amorphous InGaZnO4 of low density (4.75 g/cm³), In atom (bonded to 5 O at 2.08 to 2.27 Å), defect-free, quenched sample 8; r2SCAN with semicore states (remark: such values missed their lab check, which had only other elements; a learned potential made the glass); quadrupole coupling C_Q of ¹¹⁵In -177 MHz